Relaxed structures from a DFT study of interstitial Si near the interface of SiO2 on Si3N4

They can include metastable forms and reference structures, such as a clean host or a free molecule. Learned potentials proposed many of the starting structures, and made any amorphous part.

A periodic cell (H11N81O75Si98, charge +4), relaxed in r2SCAN:
265
Lattice="11.3 0 0 0 11.3 0 0.0291 0.0511 25.4063" pbc="T T T"
O 6.275 10.1 0.103
Si 6.862 8.587 0.215
N 1.786 6.419 0.309
Si 3.197 9.697 0.26
O 10.509 10.562 0.332
O 9.004 5.84 0.399
N 10.714 7.845 0.446
Si 9.655 2.224 0.658
O 4.974 5.904 0.812
N 4.169 8.329 0.784
O 11.1 2.928 0.923
N 1.672 9.235 0.858
Si 1.165 1.994 1.067
Si 6.105 4.776 1.07
N 3.768 11.113 1.073
Si 5.506 10.896 1.237
N 8.313 3.059 1.251
Si 3.481 3.801 1.333
Si 10.017 6.591 1.402
N 6.263 1.01 1.605
O 2.551 2.524 1.726
N 5.09 3.488 1.735
N 6.617 7.952 1.835
N 9.278 0.851 1.853
Si 1.549 6.118 1.938
Si 10.631 11.103 1.879
Si 7.778 1.563 2.041
N 11.221 5.513 2.011
N 0.665 0.881 2.245
N 2.738 4.96 2.335
Si 5.006 8.38 2.341
N 7.101 5.255 2.426
Si 1.311 9.182 2.557
Si 5.53 2.137 2.719
Si 8.037 3.862 2.737
N 5.174 10.031 2.755
Si 7.4 6.889 2.916
N 9.144 7.076 2.926
H 10.28 9.029 2.899
N 10.989 9.755 2.87
Si 3.744 11.028 2.876
N 1.506 7.539 3.047
N 7.099 2.519 3.389
Si 10.981 4.652 3.456
H 3.685 6.813 3.471
N 2.377 10.189 3.508
N 4.315 1.253 3.638
N 9.46 3.923 3.71
N 4.424 7.467 3.695
H 9.685 1.54 3.817
Si 0.694 1.733 3.828
N 0.867 3.463 3.77
Si 2.387 4.258 3.844
N 10.438 1.378 4.468
Si 9.688 6.787 4.561
N 6.867 7.234 4.611
N 2.428 5.69 4.727
N 11.175 6.04 4.664
Si 1.369 6.951 4.692
N 1.949 1.178 4.902
N 3.442 3.546 4.995
Si 3.525 1.881 5.093
Si 1.882 10.753 5.079
H 7.389 2.413 5.19
Si 5.246 7.173 5.167
N 8.548 5.569 5.323
Si 9.025 3.929 5.39
N 0.32 10.459 5.677
Si 10.268 0.362 5.765
N 9.256 7.854 5.867
N 8.019 2.7 5.955
Si 3.303 5.005 5.957
Si 7.818 6.89 6.021
N 4.856 5.697 6.071
H 10.903 4.948 6.241
N 1.867 7.761 6.17
N 3.078 10.21 6.234
N 8.902 10.754 6.286
N 5.085 8.296 6.535
H 5.56 10.683 6.474
N 10.201 4.285 6.579
N 4.189 1.576 6.678
Si 3.356 8.588 6.746
Si 9.295 9.17 6.911
Si 4.286 11.185 6.985
N 10.732 0.937 7.285
N 2.27 5.245 7.36
Si 0.368 10.729 7.368
Si 5.775 5.335 7.499
N 6.996 6.622 7.472
Si 7.43 2.549 7.553
N 6.042 3.614 7.665
Si 1.828 6.877 7.703
N 7.706 9.239 7.789
Si 7.983 10.98 7.773
N 6.785 0.937 7.941
Si 6.339 8.219 7.903
N 10.753 9.39 7.953
Si 4.646 2.612 8.068
N 1.623 0.311 8.166
N 0.526 3.275 8.233
Si 10.195 3.902 8.237
N 3.173 7.778 8.288
Si 0.508 1.591 8.377
N 8.892 2.818 8.502
Si 1.934 4.155 8.612
N 4.212 10.927 8.723
N 3.212 3.135 8.844
N 4.88 5.635 8.911
N 0.593 7.051 8.916
N 8.878 11.29 9.219
Si 5.653 0.468 9.259
Si 0.237 8.698 9.278
Si 2.601 11.063 9.441
N 10.165 5.006 9.528
Si 4.275 7.133 9.453
N 5.591 8.271 9.505
Si 9.388 1.596 9.613
N 5.08 1.961 9.706
H 5.27 5.107 9.687
N 1.712 9.628 9.864
N 11.091 1.431 9.965
H 9.296 5.042 10.045
N 1.658 4.9 10.144
Si 0.214 5.848 10.164
N 6.461 10.774 10.347
Si 3.565 2.419 10.403
N 2.419 1.099 10.715
Si 8.052 11.303 10.712
N 10.883 8.805 10.863
Si 5.839 9.277 10.887
N 8.451 1.708 11.025
N 3.764 6.666 11.032
H 8.736 7.212 11.012
Si 2.879 5.156 11.318
Si 0.673 1.021 11.352
Si 1.146 9.3 11.433
N 3.708 3.644 11.651
Si 9.927 7.673 11.738
N 11.116 6.379 11.782
O 6.994 8.874 11.993
N 4.411 9.347 11.981
N 0.923 10.785 12.245
N 8.711 10.882 12.269
Si 3.723 7.768 12.353
Si 9.079 1.294 12.54
N 1.984 8.193 12.5
N 10.821 1.706 12.629
O 2.143 5.556 12.716
O 5.786 4.921 12.752
Si 1.067 6.736 12.909
Si 4.665 3.782 13.125
Si 7.463 10.053 13.056
N 6.089 11.207 13.102
N 9.639 8.29 13.308
Si 4.684 10.306 13.42
H 10.158 9.148 13.459
O 8.05 1.768 13.733
O 5.395 2.43 13.661
N 4.669 7.162 13.727
Si 6.07 6.1 13.84
Si 1.536 10.672 13.761
O 7.495 6.901 13.889
O 3.205 11.165 13.933
Si 6.506 1.303 14.029
Si 0.171 2.155 14.103
O 1.203 3.376 14.124
O 3.677 4.338 14.334
O 1.225 0.841 14.528
O 0.732 6.928 14.488
Si 8.492 8.024 14.561
N 7.669 9.554 14.696
O 1.137 9.566 14.835
N 4.941 9.606 14.965
Si 2.398 3.807 15.17
O 6.186 5.23 15.21
O 10.411 2.137 15.272
Si 4.506 7.976 15.253
O 6.377 0.628 15.529
Si 2.711 0.83 15.487
Si 1.381 8.045 15.475
O 3.048 2.361 15.658
O 2.959 7.857 15.669
Si 6.396 10.261 15.687
O 9.21 7.686 15.966
O 1.662 4.583 16.402
O 5.507 7.365 16.374
Si 6.27 5.936 16.663
Si 10.47 1.825 16.87
O 10.417 5.537 16.878
O 0.74 7.979 16.935
O 0.205 0.589 17.143
O 8.956 1.501 17.234
Si 9.28 6.649 17.232
O 7.765 6.066 17.25
O 6.326 9.916 17.257
Si 0.333 4.622 17.447
Si 1.744 0.287 17.542
O 11.098 3.106 17.582
O 5.452 5.016 17.661
O 2.027 10.073 17.923
O 4.733 2.713 18.346
Si 1.104 8.797 18.302
O 2.34 1.442 18.483
O 7.343 3.198 18.47
O 4.444 0.083 18.57
Si 8.06 1.748 18.56
Si 5.921 10.72 18.618
O 6.915 0.659 18.703
Si 5.861 3.834 18.677
O 9.604 7.29 18.696
O 11.014 9.43 18.81
O 0.647 5.09 18.95
Si 3.883 1.535 19.031
O 1.927 7.88 19.312
Si 9.863 8.617 19.617
O 9.077 1.486 19.773
O 8.473 9.403 19.767
O 5.989 9.814 19.951
O 5.836 4.511 20.132
O 3.862 6.336 20.29
O 3.878 1.873 20.598
Si 0.748 4.77 20.553
Si 2.511 7.159 20.644
O 1.84 3.576 20.664
Si 7.324 9.739 20.878
Si 4.904 5.394 21.114
O 10.486 8.548 21.123
O 1.366 6.138 21.19
Si 8.963 0.884 21.276
O 10.639 4.335 21.28
Si 3.134 3.021 21.469
O 7.663 11.213 21.5
O 10.235 11.226 21.546
O 2.905 8.283 21.751
O 4.06 4.271 21.928
O 7.201 8.594 22.008
O 8.938 2.254 22.14
O 5.829 6.313 22.051
Si 10.812 9.828 22.11
O 1.107 10.117 22.252
Si 10.029 3.406 22.504
O 2.644 2.271 22.789
Si 6.811 7.279 22.884
Si 2.18 9.113 22.922
O 11.275 2.544 23.054
O 8.133 6.439 23.315
O 10.126 9.428 23.514
Si 1.423 2.805 23.673
O 9.339 4.236 23.729
O 1.473 4.489 23.724
O 1.246 8.093 23.777
O 3.67 6.463 23.978
O 3.194 9.78 24.024
N 6.109 7.711 24.397
Si 8.349 5.294 24.451
Si 2.526 5.42 24.548
H 9.559 1.722 24.724
O 1.55 1.792 24.94
O 6.912 4.736 25.027
Si 4.681 7.106 25.106
Si 9.954 9.243 25.093
O 3.362 4.183 25.191
Si 1.062 7.941 25.361
O 8.44 8.861 25.392

A periodic cell (H11N81O75Si98, charge -2), relaxed in r2SCAN:
265
Lattice="11.3 0 0 0 11.3 0 0.0291 0.0511 25.4063" pbc="T T T"
O 6.307 10.147 0.115
Si 6.87 8.623 0.222
N 1.801 6.478 0.324
Si 3.214 9.745 0.288
O 10.502 10.591 0.314
O 8.992 5.92 0.361
N 10.723 7.87 0.41
Si 9.642 2.26 0.677
O 4.985 5.939 0.792
N 4.19 8.379 0.795
O 11.098 2.951 0.917
N 1.678 9.278 0.859
Si 1.163 2.013 1.046
Si 6.121 4.82 1.089
N 3.787 11.158 1.066
N 8.319 3.112 1.277
Si 3.483 3.834 1.308
Si 5.52 10.924 1.261
Si 10.017 6.625 1.4
N 6.28 1.053 1.592
O 2.571 2.536 1.647
N 5.093 3.525 1.715
N 9.271 0.876 1.817
N 6.637 7.969 1.81
Si 1.537 6.141 1.949
Si 10.628 11.132 1.879
N 11.214 5.513 1.979
Si 7.787 1.611 2.063
N 0.687 0.884 2.204
N 2.72 4.964 2.315
N 7.119 5.295 2.425
Si 5.041 8.423 2.361
Si 1.319 9.2 2.563
Si 5.529 2.167 2.71
Si 8.053 3.907 2.794
N 10.993 9.772 2.84
N 5.221 10.066 2.776
Si 7.413 6.941 2.947
N 9.169 7.124 2.885
H 10.281 9.057 2.948
Si 3.77 11.031 2.869
N 1.497 7.55 3.055
N 7.086 2.56 3.394
Si 11 4.624 3.44
H 3.649 6.891 3.473
N 2.4 10.192 3.489
N 4.321 1.275 3.607
N 0.898 3.432 3.723
N 9.511 3.854 3.718
N 4.433 7.492 3.677
Si 0.728 1.699 3.827
Si 2.404 4.251 3.843
H 9.745 1.87 4.108
N 10.488 1.276 4.439
Si 9.69 6.733 4.529
N 11.193 6.006 4.615
N 6.858 7.394 4.568
N 2.454 5.683 4.709
Si 1.377 6.932 4.719
N 1.987 1.146 4.883
N 3.455 3.531 4.978
Si 3.552 1.867 5.099
N 8.472 5.566 5.098
Si 1.926 10.717 5.094
H 7.439 2.468 5.212
Si 5.276 7.215 5.157
Si 9.063 4.03 5.452
N 0.364 10.404 5.661
Si 10.325 0.312 5.789
N 9.309 7.788 5.84
N 8.108 2.713 5.948
Si 7.824 6.858 5.917
Si 3.337 5.004 5.955
N 4.905 5.667 6.003
N 1.888 7.72 6.191
N 3.133 10.15 6.194
N 8.968 10.68 6.269
H 10.896 5.002 6.364
H 5.61 10.672 6.38
N 5.11 8.283 6.538
N 4.24 1.528 6.641
N 10.219 4.3 6.635
Si 3.399 8.537 6.785
Si 9.352 9.088 6.909
Si 4.345 11.128 6.947
N 10.798 0.862 7.304
N 2.298 5.198 7.343
Si 5.826 5.274 7.434
N 7.043 6.555 7.382
Si 0.403 10.64 7.378
Si 7.521 2.489 7.552
N 6.114 3.55 7.625
Si 1.857 6.823 7.744
N 7.751 9.16 7.737
Si 8.036 10.903 7.757
N 6.849 0.872 7.892
Si 6.379 8.142 7.855
N 10.815 9.291 7.963
N 1.686 0.192 8.125
Si 4.726 2.546 8.062
N 0.647 3.155 8.237
Si 10.315 3.786 8.233
N 3.206 7.717 8.306
Si 0.596 1.491 8.428
N 8.983 2.714 8.491
Si 2.01 4.078 8.611
N 4.27 10.834 8.664
N 3.311 3.088 8.804
N 4.927 5.563 8.836
N 0.62 6.99 8.94
Si 5.714 0.366 9.227
N 8.946 11.177 9.176
Si 4.339 7.048 9.448
N 5.681 8.151 9.443
Si 0.297 8.642 9.354
Si 2.646 10.978 9.439
Si 9.461 1.475 9.603
N 10.29 4.86 9.56
H 5.235 4.967 9.598
N 5.138 1.858 9.662
N 1.74 9.578 9.916
N 11.146 1.294 9.982
N 1.78 4.867 10.12
H 9.427 4.885 10.082
Si 0.315 5.749 10.186
N 6.542 10.641 10.258
Si 3.605 2.323 10.385
N 2.462 1.014 10.604
Si 8.122 11.174 10.68
Si 5.958 9.131 10.847
N 10.951 8.725 10.936
N 8.468 1.583 10.972
N 3.885 6.559 11.022
H 8.879 7.05 10.961
Si 3.019 5.038 11.333
Si 0.723 0.943 11.427
Si 1.21 9.301 11.544
N 3.731 3.517 11.59
N 11.229 6.26 11.8
Si 10.02 7.53 11.754
O 7.186 8.763 11.878
N 4.577 9.18 11.881
N 8.865 10.751 12.194
Si 3.796 7.7 12.326
N 0.992 10.783 12.332
Si 9.163 1.185 12.475
N 2.062 8.064 12.45
N 10.814 1.748 12.581
O 2.271 5.415 12.738
Si 1.206 6.611 12.918
O 5.323 4.659 13.029
Si 7.594 9.941 12.992
N 6.3 11.085 13.001
N 9.603 8.015 13.332
Si 4.722 10.361 13.273
O 3.222 1.884 13.369
Si 4.286 3.244 13.37
O 8.193 1.62 13.699
H 10.26 8.699 13.704
O 5.663 2.387 13.784
O 7.32 6.676 13.81
N 4.574 7.058 13.776
Si 5.85 5.863 13.92
Si 6.636 1.155 13.998
Si 1.488 10.798 14.029
Si 11.297 2.037 14.192
O 1.057 3.243 14.279
Si 3.505 0.557 14.377
O 0.828 6.795 14.5
Si 8.328 7.801 14.457
N 7.664 9.377 14.625
O 0.473 0.586 14.719
O 0.916 9.394 14.674
O 3.531 3.872 14.82
N 4.996 9.528 14.849
Si 4.462 7.989 15.213
O 10.192 2.441 15.31
O 6.151 5.191 15.383
Si 1.36 8.039 15.419
O 6.639 0.47 15.498
Si 2.125 3.432 15.493
Si 6.394 10.154 15.604
O 2.933 7.941 15.721
O 8.97 7.577 15.932
O 2.101 2.019 16.361
O 5.411 7.394 16.421
O 1.431 4.525 16.547
Si 6.148 5.99 16.766
Si 10.194 2.04 16.865
O 10.261 5.657 16.933
O 0.742 8.101 16.922
O 8.679 1.636 17.181
O 6.224 9.921 17.239
O 11.211 0.878 17.34
Si 9.109 6.722 17.281
Si 1.526 0.863 17.379
O 1.842 10.527 17.435
Si 0.118 4.686 17.497
O 7.601 6.143 17.5
O 10.662 3.293 17.769
O 5.272 5.103 17.766
Si 1.143 9.19 18.067
O 4.573 2.73 18.352
Si 7.882 1.808 18.548
O 7.157 3.254 18.588
Si 5.812 10.732 18.575
O 4.336 0.088 18.73
O 6.774 0.693 18.735
Si 5.665 3.874 18.71
O 9.541 7.496 18.668
O 11.031 9.654 18.727
O 2.17 1.429 18.776
O 0.499 5.245 18.965
Si 3.744 1.554 19.1
O 2.029 8.38 19.208
Si 9.909 8.822 19.529
O 8.953 1.533 19.731
O 8.525 9.61 19.78
O 5.991 9.82 19.927
O 5.639 4.562 20.177
O 3.799 6.56 20.222
Si 0.695 5.004 20.537
Si 2.47 7.473 20.487
O 3.857 2.067 20.644
O 1.779 3.806 20.699
Si 7.321 9.84 20.846
O 1.311 6.441 21.03
O 10.546 8.724 21.045
Si 4.782 5.581 21.08
Si 8.907 0.986 21.243
O 10.618 4.554 21.338
Si 3.078 3.215 21.466
O 7.613 11.311 21.524
O 10.192 0.06 21.586
O 2.88 8.479 21.71
O 3.917 4.521 21.968
O 5.769 6.48 21.982
O 7.236 8.684 21.991
O 8.921 2.389 22.071
Si 10.799 9.952 22.101
O 1.081 10.262 22.336
Si 10.008 3.532 22.477
O 2.615 2.432 22.782
Si 6.787 7.375 22.853
Si 2.167 9.226 22.939
O 11.251 2.656 23.007
O 8.078 6.469 23.265
O 10.114 9.468 23.483
Si 1.382 2.914 23.669
O 9.314 4.307 23.727
O 1.429 4.596 23.755
O 1.268 8.158 23.775
O 3.67 6.543 23.986
O 3.2 9.852 24.041
Si 8.319 5.364 24.44
N 6.103 7.778 24.377
Si 2.533 5.495 24.558
H 9.541 1.81 24.719
O 1.501 1.852 24.892
O 6.904 4.775 25.021
Si 4.692 7.171 25.12
Si 9.961 9.272 25.072
O 3.365 4.238 25.163
O 8.443 8.882 25.337
Si 1.079 7.998 25.367

A periodic cell (H11N81O75Si98, charge -1, net moment 1 μB), relaxed in r2SCAN:
265
Lattice="11.3 0 0 0 11.3 0 0.0291 0.0511 25.4063" pbc="T T T"
O 6.335 10.148 0.11
Si 6.893 8.623 0.224
N 1.829 6.487 0.324
Si 3.237 9.751 0.285
O 10.523 10.59 0.331
O 9.02 5.926 0.358
N 10.749 7.875 0.42
Si 9.678 2.264 0.696
O 5.013 5.941 0.789
N 4.214 8.384 0.792
O 11.13 2.962 0.938
N 1.704 9.284 0.868
Si 1.191 2.018 1.053
Si 6.152 4.823 1.085
N 3.816 11.163 1.06
N 8.347 3.112 1.282
Si 3.516 3.837 1.297
Si 5.551 10.928 1.255
Si 10.046 6.623 1.4
N 6.317 1.054 1.587
O 2.604 2.539 1.64
N 5.125 3.526 1.704
N 9.312 0.885 1.848
N 6.662 7.969 1.812
Si 1.568 6.142 1.946
Si 10.662 11.13 1.893
N 11.247 5.514 1.978
Si 7.819 1.61 2.071
N 0.717 0.889 2.217
N 2.755 4.968 2.309
N 7.148 5.295 2.427
Si 5.067 8.427 2.356
Si 1.352 9.199 2.572
Si 5.563 2.17 2.699
Si 8.083 3.906 2.799
N 5.25 10.068 2.771
Si 7.443 6.94 2.944
N 9.199 7.113 2.891
N 11.03 9.776 2.866
Si 3.8 11.032 2.858
H 10.318 9.058 2.962
N 1.529 7.547 3.061
N 7.113 2.56 3.401
Si 11.037 4.614 3.432
H 3.686 6.889 3.475
N 2.436 10.192 3.496
N 4.355 1.273 3.589
N 0.94 3.428 3.721
N 9.549 3.847 3.716
N 4.462 7.5 3.68
Si 0.767 1.7 3.838
Si 2.445 4.246 3.83
H 9.772 1.799 4.14
N 10.552 1.281 4.508
Si 9.724 6.715 4.529
N 11.227 5.99 4.618
N 6.897 7.383 4.573
N 2.484 5.668 4.713
Si 1.408 6.916 4.714
N 2.034 1.148 4.887
N 3.513 3.528 4.955
Si 3.598 1.865 5.071
N 8.514 5.545 5.122
Si 1.974 10.722 5.099
H 7.519 2.429 5.207
Si 5.311 7.221 5.153
Si 9.12 4.008 5.451
N 0.443 10.427 5.733
N 9.346 7.779 5.836
Si 10.41 0.32 5.864
N 8.189 2.673 5.945
Si 3.382 4.983 5.943
Si 7.862 6.847 5.919
N 4.931 5.681 6.004
N 1.925 7.686 6.197
N 3.15 10.139 6.221
H 5.661 10.685 6.215
N 9.05 10.676 6.306
H 10.957 4.961 6.383
N 5.143 8.29 6.541
N 4.293 1.513 6.609
N 10.277 4.256 6.643
Si 3.426 8.517 6.786
Si 9.411 9.072 6.904
Si 4.427 11.102 6.873
N 10.869 0.827 7.412
N 2.362 5.129 7.357
Si 5.871 5.269 7.411
N 7.075 6.558 7.386
Si 7.569 2.462 7.531
N 6.162 3.547 7.542
Si 0.502 10.638 7.455
Si 1.906 6.76 7.728
N 6.92 0.827 7.837
N 7.804 9.15 7.756
Si 8.119 10.884 7.777
Si 6.415 8.143 7.851
Si 4.779 2.543 7.989
N 10.875 9.265 7.952
Si 10.343 3.752 8.246
N 1.741 0.196 8.325
N 0.669 3.113 8.302
N 3.237 7.678 8.301
N 9.001 2.69 8.528
Si 0.608 1.462 8.585
Si 2.05 4.016 8.634
N 4.377 10.786 8.582
N 3.345 2.989 8.823
N 4.974 5.52 8.833
N 0.66 6.909 8.913
Si 5.782 0.359 9.154
Si 0.316 8.55 9.303
N 8.964 11.179 9.25
Si 4.364 7.002 9.428
N 5.687 8.128 9.44
Si 2.815 10.846 9.495
N 5.334 1.908 9.554
N 10.291 4.838 9.567
H 5.331 4.954 9.597
Si 9.443 1.493 9.701
N 1.755 9.504 9.96
N 1.796 4.817 10.139
H 9.436 4.832 10.103
N 11.136 1.339 10.151
Si 0.324 5.702 10.192
N 6.508 10.639 10.272
Si 3.854 2.293 10.352
Si 8.074 11.158 10.707
N 3.133 0.725 10.774
N 10.867 8.583 10.829
Si 5.87 9.142 10.814
N 8.38 1.572 11.035
N 3.876 6.534 11.003
H 8.776 6.921 11.025
Si 3.029 5.006 11.331
Si 1.063 9.193 11.509
N 3.794 3.49 11.577
Si 9.945 7.454 11.742
Si 0.412 0.989 11.758
N 11.191 6.201 11.824
N 4.44 9.201 11.813
O 6.986 8.771 11.954
Si 3.726 7.687 12.273
N 0.517 10.557 12.348
N 8.635 10.747 12.289
N 1.996 8.025 12.433
Si 2.714 0.765 12.536
Si 8.912 1.16 12.597
O 2.27 5.393 12.74
N 10.5 1.709 12.793
Si 1.169 6.568 12.928
O 5.307 4.758 12.976
Si 7.315 9.988 13.031
N 6.016 11.182 13.063
Si 4.474 10.376 13.172
N 9.521 8.096 13.28
O 3.59 1.806 13.37
Si 4.381 3.329 13.372
H 10.082 8.92 13.481
N 4.572 7.139 13.725
O 7.325 6.701 13.841
O 8.036 1.52 13.892
O 5.755 2.603 13.94
Si 5.839 5.94 13.901
Si 1.248 10.79 13.892
Si 6.453 1.205 14.114
O 1.1 3.026 14.247
Si 11.182 1.98 14.306
O 0.787 6.819 14.506
Si 8.278 7.89 14.457
N 7.401 9.392 14.647
O 1.301 9.428 14.729
O 0.371 0.494 14.81
O 3.49 3.842 14.764
N 4.635 9.673 14.824
Si 4.38 8.011 15.179
O 10.181 2.517 15.434
O 6.05 5.227 15.354
Si 2.151 3.271 15.47
Si 1.404 7.996 15.458
O 6.282 0.501 15.579
Si 6.117 10.174 15.625
O 2.94 7.688 15.82
O 9.014 7.71 15.898
O 2.288 1.802 16.248
O 5.489 7.503 16.295
O 1.358 4.279 16.548
Si 6.164 6.066 16.71
O 10.33 5.726 16.873
O 0.712 8.175 16.908
Si 10.144 2.086 16.982
O 8.651 1.563 17.208
Si 9.159 6.789 17.215
O 5.982 9.921 17.248
Si 1.566 0.884 17.409
O 11.26 1.003 17.392
O 7.651 6.185 17.366
Si 0.08 4.664 17.503
O 1.847 10.559 17.486
O 5.315 5.224 17.771
O 10.47 3.381 17.877
Si 1.12 9.224 18.092
O 4.548 2.827 18.319
O 7.129 3.268 18.544
Si 7.826 1.805 18.557
O 9.548 7.532 18.629
Si 5.715 10.756 18.612
O 6.718 0.689 18.712
Si 5.664 3.952 18.687
O 11.005 9.701 18.729
O 4.271 0.169 18.765
O 2.162 1.567 18.763
O 0.541 5.247 18.935
Si 3.736 1.663 19.106
O 2.008 8.397 19.205
Si 9.88 8.852 19.522
O 8.893 1.548 19.742
O 8.479 9.618 19.755
O 5.941 9.845 19.95
O 5.639 4.603 20.165
O 3.792 6.587 20.217
Si 0.698 5.02 20.523
Si 2.461 7.493 20.49
O 3.889 2.148 20.644
O 1.797 3.841 20.707
Si 7.294 9.857 20.848
O 1.293 6.466 21.014
O 10.513 8.745 21.035
Si 4.787 5.622 21.08
Si 8.887 1 21.256
O 10.621 4.557 21.31
Si 3.092 3.267 21.489
O 7.591 11.326 21.525
O 10.172 0.067 21.578
O 2.874 8.499 21.706
O 3.931 4.57 21.983
O 5.783 6.515 21.969
O 7.243 8.703 21.989
O 8.928 2.403 22.078
Si 10.787 9.965 22.102
O 1.072 10.27 22.324
Si 10.024 3.543 22.469
O 2.635 2.457 22.787
Si 6.806 7.39 22.855
Si 2.165 9.244 22.941
O 11.271 2.669 22.991
O 8.097 6.48 23.257
O 10.121 9.481 23.49
Si 1.393 2.926 23.673
O 9.344 4.326 23.718
O 1.441 4.608 23.759
O 1.275 8.173 23.779
O 3.69 6.553 23.984
O 3.204 9.867 24.038
Si 8.345 5.376 24.435
N 6.126 7.782 24.379
Si 2.554 5.504 24.556
H 9.587 1.809 24.738
O 1.507 1.859 24.893
O 6.934 4.782 25.018
Si 4.714 7.173 25.12
Si 9.981 9.274 25.081
O 3.388 4.244 25.153
O 8.467 8.876 25.346
Si 1.102 8.006 25.373
